DFT results

Within r2SCAN+U, Os₂NiO₆ (space group R3) is found to have a total magnetic moment per atom of 0.2 μB per atom. In₃ScO₆ (space group Ia3̄) was studied in r²SCAN, where its total magnetic moment per atom equals 0.0 μB per atom. PtRh₁₁CrMo₃ (space group Pmm2) was studied in r²SCAN, where its total magnetic moment per atom equals 0.0 μB per atom. Within r2SCAN+rVV10, Sn₂InCuSiN₄ (space group P1̄) is found to have a total magnetic moment per atom of 0.0 μB per atom. Within HSE, Ca₂AsI (space group R3̄m) is found to have a total magnetic moment per atom of 0.0 μB per atom. Within r²SCAN, PZT 75/25 (Pb₄Zr₃TiO₁₂) (space group I4mm) is found to have a total magnetic moment per atom of 0.0 μB per atom. Within rev-vdW-DF2, YSbS₃ (space group Pnma) is found to have a total magnetic moment per atom of 0.0 μB per atom. Within r²SCAN, SrCr3Ga5 (space group P4/nmm) (remark: the magnetic order is undecided) is found to have a total magnetic moment per atom of 0.5 μB per atom. Within HSE, VNbLaBaO₆ (space group R3̄) is found to have a total magnetic moment per atom of 0.0 μB per atom. Within r2SCAN+rVV10, Mg₃O₅Te (space group P3̄m1) is found to have a total magnetic moment per atom of 0.0 μB per atom. Within r²SCAN, V₄CuO₁₀ (space group C2) (remark: the magnetic order is undecided) is found to have a total magnetic moment per atom of 0.1 μB per atom. HfTiSe3 (space group P-31m) was studied in r2SCAN+rVV10, where its total magnetic moment per atom equals 0.0 μB per atom. Ga₃YN₄ (space group Cmc2₁) was studied in r²SCAN, where its total magnetic moment per atom equals 0.0 μB per atom. Within r2SCAN+U, Ni3VO5 (space group P-1) is found to have a total magnetic moment per atom of 0.0 μB per atom. SnZr₂S₆ (space group P6₃/mmc) was studied in r2SCAN+rVV10, where its total magnetic moment per atom equals 0.0 μB per atom. RuNb2O7 (space group C2221) was studied in r2SCAN+rVV10, where its total magnetic moment per atom equals 0.0 μB per atom. GaBa₂Se₃ (space group Cmce) was studied in r²SCAN, where its total magnetic moment per atom equals 0.0 μB per atom. Sn₂ZnAu₂Cu₂Ni₂Ba (space group P2₁/m) was studied in r²SCAN, where its total magnetic moment per atom equals 0.0 μB per atom. Within r2SCAN+U, AlNiO₂ (space group P2₁/m) is found to have a total magnetic moment per atom of 0.0 μB per atom. Within r²SCAN, Zn₂CoSi (space group P4/nmm) is found to have a total magnetic moment per atom of 0.0 μB per atom. AlMnTa (space group Imma) was studied in r²SCAN, where its total magnetic moment per atom equals 0.0 μB per atom. Al₄PtPd (space group P4/mmm) was studied in r²SCAN, where its total magnetic moment per atom equals 0.0 μB per atom. Fe₂Co₃Ca₃O₁₂ (space group Ia3̄d) was studied in r2SCAN+U, where its total magnetic moment per atom equals 0.9 μB per atom. Within r2SCAN+rVV10, Nb₄TiSe₈ (space group P6₃/mmc) (remark: the magnetic order is undecided) is found to have a total magnetic moment per atom of 0.0 μB per atom. Within r2SCAN+rVV10, TiSnWO7 (space group Cm) is found to have a total magnetic moment per atom of 0.0 μB per atom. Within r²SCAN, Tl₅Si₂ (space group P2₁/c) is found to have a total magnetic moment per atom of 0.0 μB per atom. MoFe₂O₅ (space group P2₁/m) was studied in r2SCAN+U, where its total magnetic moment per atom equals 0.0 μB per atom. Within r²SCAN, GaGdO₂ (space group P2₁) (remark: the magnetic order is undecided) is found to have a total magnetic moment per atom of 0.0 μB per atom. AlLaCa₃As₄ (space group Pcca) was studied in r²SCAN, where its total magnetic moment per atom equals 0.0 μB per atom. CdK₃CsAsP (space group R3m) was studied in r²SCAN, where its total magnetic moment per atom equals 0.0 μB per atom. Within r²SCAN, Cu3MoO3 (space group Cmmm) is found to have a total magnetic moment per atom of 0.0 μB per atom. Within r²SCAN, VCr3Ru4Pt3Be3 (space group P4mm) is found to have a total magnetic moment per atom of 0.0 μB per atom.